Simulation summary

When C10H11NTe (P-1) is calculated with rVV10, the electron effective mass m* is 2.38 m0.
When Ni$_{4}$CuAgIn$_{6}$ (P2/m) (+1.6% axial strain in the [100] direction) is calculated with PBEsol, the calculated band gap is 0.00 eV.